With r2SCAN on HSE06 geometries, we obtain for Mg on Al's site next to Si on Al's site in θ-Al2O3 (space group C2/m) (charge -1, spin 1/2, on the Al site with 4 O at a mean 1.77 Å and the Al site with 6 O at a mean 1.93 Å, about C1 symmetry, nucleus: Al with 6 O at 1.82 to 2.05 Å, 3.31 Å from the atom with the most spin) (remark: this charge is never the stable one) a quadrupole coupling eQVzz/h of ²⁷Al of 2.37 MHz and a net spin on the atom (in its Voronoi cell) of 0.017 electrons.